DFT results

Within rev-vdW-DF2, an ordered monolayer of the phosphonic acid C8H19O3P (R-PO(OH)2 → RPO3H* + H*, R = octyl, H* on a surface anion) on unpassivated (110) face of rutile-structured GeO$_{2}$ (areal density 3.74 nm⁻², 2-molecule supercell) (remark: this kind of calculation missed its lab check; sensitive to the slab's thickness; a proton has passed between the heads, so the equation gives their average form) is found to have a monolayer thickness (from the uncoated surface's top atom to the molecules', not counting H) of 8.6 Å.
S on Si's site with added H near the interface of SiO2 on Si0.75Ge0.25(001) strained to Si (3.9 Å into the Si0.75Ge0.25 from interface 1) was studied in HSE06 (remark: one site in one model; this method missed its lab check), where its transition level above valence band of Si0.75Ge0.25 (+1/0) equals 0.78 eV.
Within TASK, an As vacancy near the interface of Al2O3 on Ga-terminated GaAs(001) (1.7 Å into the GaAs from interface 1, the upper cation-terminated (001) face of GaAs against Al2O3, at a site bonded to 4 Ga) (remark: one site in one model; a metastable level in HSE06; the defect moves or rebonds away from this site; includes a wider rearrangement of the stack; a lower state of another sort isn't counted; not converged with the cell's size; the same calculation in HSE06 missed its lab check) is found to have a transition level above valence band of GaAs (+1/0) of 0.93 eV.
A substitutional iridium dopant ($\mathrm{Ir_{Nb}}$) in columbium in Im$\bar{3}$m, No. 229 was studied in r2SCAN (remark: the same calculation in PBEsol missed its lab check), where its isotropic principal value of the elastic dipole (positive if it expands the crystal) equals -6.3 eV.
Within HSE06, As_Al near the Al$_{2}$O$_{3}$/cation-terminated In$_{0.5}$Ga$_{0.5}$As(001) interface (3.2 Å into the amorphous Al2O3 from interface 1, the upper cation-terminated (001) face of In0.5Ga0.5As against Al2O3, at a site bonded to 4 O) (remark: one site in one model; one charge is only metastable; not converged with the cell's size; this method missed its lab check) is found to have a transition level above valence band of In0.5Ga0.5As (+2/0) of -0.08 eV, a transition level below conduction band of In0.5Ga0.5As (+2/0) of 0.60 eV, a transition level above valence band of amorphous Al2O3 (+2/0) of 2.14 eV, a transition level below conduction band of amorphous Al2O3 (+2/0) of 3.30 eV, a transition level above valence band of In0.5Ga0.5As (+1/0) of -1.17 eV and a transition level below conduction band of In0.5Ga0.5As (+1/0) of 1.69 eV.
As measured, Ni (Fm-3m) has a work function of 5.2 eV. Within LDA on rescaled PBEsol geometries, the (331) surface of Ni in Fm-3m (unreconstructed, vicinal to (111)) (remark: not checked against measurements) is found to have a work function of 5.06 eV.
AlH3(N(CH3)3) adsorbed on Al/Ni-terminated NiAl(110) precovered with 3.0 Me-amd per nm² (1.64 nm² cell, Me-amd: N,N'-dimethylacetamidinate) was studied in RPBE//rev-vdW-DF2 (remark: the same calculation in rev-vdW-DF2 missed its lab check on clean surfaces), where its adsorption energy (negative if bound) equals 0.14 eV.
Within LAK on r2SCAN geometries, an In atom (bonded to 5 O; 3.89 Å from the defect) at an O vacancy (charge +2; the missing O was bonded to 2 In and 1 Zn; nearest metals Zn at 2.3 Å, In at 2.3 Å, In at 2.5 Å, Zn at 3.0 Å and Zn at 3.1 Å) in amorphous In-Zn-O with In:Zn = 5:1 (remark: such values missed their lab check, which had only other elements; a learned potential made the glass) is found to have a quadrupole coupling C_Q of ¹¹⁵In of 267 MHz.
A Zr atom (bonded to 6 O at 2.07 to 2.25 Å and 1 F at 2.13 Å; bonded to the added F; 2.8 Å into the orthorhombic Hf0.5Zr0.5O2 from the electrode's outer plane that the polarization points towards) at F on O's site (2.4 Å into the orthorhombic Hf0.5Zr0.5O2 from the electrode's outer plane that the polarization points towards) in a stack of orthorhombic Hf0.5Zr0.5O2 between W(001) electrodes with 6.0 more O per nm² was studied in LAK ΔSCF on r2SCAN geometries (remark: atoms' shifts narrowly missed their lab check; one small model of the interface; the stack has a lower, rebuilt form; without the defect, a final state screened by an electron from the metal, up to 1 eV under the poorly screened one; a final state screened by an electron from the metal, up to 1 eV under the poorly screened one), where its core-level Zr 3d binding-energy shift (relative to the same atom without the defect) equals 0.14 eV.
Within BEEF-vdW on rev-vdW-DF2 geometries, an ordered monolayer of the carboxylic acid C12H24O2 (R-COOH → RCOO* + ½ H2, R = undecyl) on Ta(110) (clean surface) (remark: this kind of calculation missed its lab check; at one density or more, a carboxylate has bent over, and binds through its carbon too) is found to have a packing density with the lowest energy per molecule (out of 3.72, 4.35 and 5.21) of 3.72 molecules/nm².
An ordered monolayer of the carboxylic acid C12H24O3 (R-COOH → RCOO* + ½ H2, R = 11-hydroxyundecyl) on bare TiN(100) (3.74 molecules per nm², 1 per cell) was studied in rev-vdW-DF2 (remark: this kind of calculation missed its lab check; such tilts were far too large), where its tilt of the tails from the surface normal equals 49 degrees.
Within r2SCAN+rVV10, the reaction NMe2* + H* → HNMe2 (ligand's removal by adsorbed hydrogen; following HNMe2 → NMe2* + H*) on bare Pt(111) (1.07 nm² cell) (remark: its electronic state is in doubt) is found to have a Bader charge of the reacting N atom at the transition state of -0.93 e and a Bader charge of the reacting H atom at the transition state of 0.13 e.
gaseous InC12H27O3 in the saturated vapor over solid In2(OtBu)6 (P$\bar{1}$ molecular solid, Z(prim) = 1, ordered approximant of a disordered structure) was studied in r2SCAN-D4//rev-vdW-DF2 (remark: the same calculation in rev-vdW-DF2 missed its lab check on differences between like compounds; melting and decomposition are ignored; this method overstates metal-organics' vapor pressures, on average over tenfold; a very soft mode may overstate the entropy and pressure), where its mole fraction (at the temperature where the vapor pressure is 1 Torr) equals 3.2e-09.
Within r2SCAN molecular dynamics, the recoil ejection of Al from the surface of fluorinated α-Al$_{2}$O$_{3}$(0001) slab with 15.3 nm⁻² bridging F (outward normal impulse on the aluminum atom, bound to the surface via 6 oxygen neighbors and recessed 2.89 Å from the highest atom, 1.37 nm² simulation cell at 0 K) (remark: not checked against measurements; it probably has to squeeze past another atom; from the kinematics of one elastic head-on hit from behind, so not a sputtering threshold) is found to have a minimum He ion energy to give the threshold recoil of 36.7 eV, a minimum Ne ion energy to give the threshold recoil of 16.9 eV, a minimum Ar ion energy to give the threshold recoil of 17.2 eV, a minimum Kr ion energy to give the threshold recoil of 22.4 eV, a minimum Xe ion energy to give the threshold recoil of 29.2 eV and a minimum electron energy to give the threshold recoil of 174 keV.
Within r2SCAN, a Ga atom (bonded to 5 O; 3.60 Å from the defect) at an O vacancy with one H 2.0 Å away (charge -1; as H on metal; the missing O was bonded to 2 Ga and 2 Zn; the metals nearest to the vacant site are Ga at 1.5 Å, Zn at 1.6 Å, Ga at 2.0 Å, Zn at 2.7 Å and Zn at 2.8 Å) in amorphous Ga-Zn-O with Ga:Zn = 2:1 (remark: such values missed their lab check; a learned potential made the glass; metals trap two of the electrons) is found to have a quadrupole coupling C_Q of ⁷¹Ga of -6.8 MHz and a field-gradient asymmetry η of 0.79.
The etch step (*Ge)(*GeH)2Ge• + CHF3(g) → (*Ge)(*GeH)2GeF + CHF2(g) (the dangling bond taking F from CHF3) on Ge(110), with one H on each top Ge atom (1.36 nm² cell) was studied in transition-state theory on rev-vdW-DF2//r2SCAN+rVV10 (remark: r2SCAN+rVV10 missed its lab check on barriers; semilocal DFT tends to lower or remove radicals' barriers), where its log10 of the rate of crossing the barrier in s⁻¹ (from the gas at 1 Torr, per free site, 25 °C) equals -14.6, its log10 of the rate of crossing the barrier in s⁻¹ (from the gas at 1 Torr, per free site, 250 °C) equals -7.0, its log10 of the rate of crossing the barrier in s⁻¹ (from the gas at 1 Torr, per free site, 600 °C) equals -2.7, its log10 of the rate constant of crossing the barrier in s⁻¹ (from the adsorbed state, 25 °C) equals -6.5 and its log10 of the rate constant of crossing the barrier in s⁻¹ (from the adsorbed state, 250 °C) equals 1.9.
Within PBEsol on r2SCAN geometries, rhodium substituting for tantalum ($\mathrm{Rh_{Ta}}$) in tantalum heminitride in P$\bar{3}$1m, No. 162 (chemical potentials bounded by the elemental phases or spontaneous vacancy formation, competing compounds not considered) (remark: not checked against measurements) is found to have a solution energy (Ta-rich, Rh from bulk Rh) of 2.22 eV and a solution energy (N-rich, Rh from bulk Rh) of 0.64 eV.
Bromine substituting for nitrogen ($\mathrm{Br_{N}}$) in YAl$_{3}$N$_{4}$ in Cm, No. 8 (ordered alloy, Wyckoff position 2a, coordinated by 4 Al at an average distance of 2.02 Å) was studied in r2SCAN with HSE06 band edges (remark: a further charge may be stable; a lower state may be missing), where its highest stable charge equals 2 e and its lowest stable charge equals 1 e.
Within r2SCAN, an O vacancy with added S near the interface of amorphous Al2O3 on amorphous InGaZnO4 (0.7 Å into the amorphous InGaZnO4 from interface 2) (remark: one site in one model; one charge is only metastable; the passivant doesn't stay bonded at the defect; includes a wider rearrangement of the stack; an unsure charge correction; its depth differs with its charge; the same calculation in HSE06 missed its lab check) is found to have a transition level above valence band of amorphous InGaZnO4 (+4/+3) of 2.96 eV.
The recoil ejection of HBr from the surface of monoclinic HfO$_{2}$($\bar{1}$11), initially bare, with 6.9 HBr per nm² added (0 K, 1.31 nm² cell, one trajectory, 0.3131 eV kick of HBr as one unit along the outward surface normal, not covalently bound, Br outermost) was studied in r2SCAN molecular dynamics, where its magnetic moment within the HBr's atomic spheres (at 61.3 fs) equals 0.00 μB, its magnetic moment within the HBr's atomic spheres (at 131.8 fs) equals 0.00 μB and its magnetic moment within the HBr's atomic spheres (at 220.3 fs) equals 0.00 μB.
Within RPBE on rescaled r2SCAN geometries, a freestanding 1.16 nm thick membrane with (100) surface orientation, made of trimolybdenum silicide in Pm$\bar{3}$n, No. 223 (9-atomic-layer slab, Mo/Si termination on both surfaces, T = 300 K, transport along the higher-conductivity in-plane <100> direction) (remark: not checked against measurements) is found to have a ballistic conductance per width (Fermi level shifted by -0.2 eV) of 12.2 G₀/nm, a ballistic conductance per width (Fermi level shifted by -0.1 eV) of 11.7 G₀/nm, a ballistic conductance per width (Fermi level shifted by +0.1 eV) of 13.0 G₀/nm and a ballistic conductance per width (Fermi level shifted by +0.2 eV) of 13.1 G₀/nm.
Within HSE06 on r2SCAN+rVV10 geometries, rock-salt ZnO with 4 Be for Zn in 16 formula units (one quasi-random cell, stress-free, space group P1) (remark: not checked against measurements; the rock-salt cell is probably only metastable; the rock-salt cell is far from its ideal form; functionals give different forms of the rock-salt cell) is found to have a calculated band gap of 3.08 eV.
An ordered monolayer of the thiol C12H26S (R-SH → RS* + ½ H2, R = dodecyl) on bare β-Mo$_{2}$N-type tetragonal W$_{2}$N(001) (areal density 3.64 nm⁻², 2-molecule supercell) was studied in optB88-vdW on rev-vdW-DF2 geometries (remark: this kind of calculation missed its lab check; such changes were mostly too negative; noisy by about 0.05 eV), where its change in work function on coating equals -0.85 eV.
the surface reaction CH$_{2}$CHCHC_ads → CHCHCHC_ads + H_ads on NiSi(010) terminated by both Ni and Si atoms (axis convention b < a < c) was studied in harmonic transition-state theory on optB88-vdW//rev-vdW-DF2 (remark: the same calculation in rev-vdW-DF2 missed its lab check on barriers), where its log10 of the forward rate constant in s⁻¹ (200 °C) equals 4.8, its log10 of the forward rate constant in s⁻¹ (300 °C) equals 6.3 and its log10 of the forward rate constant in s⁻¹ (400 °C) equals 7.3.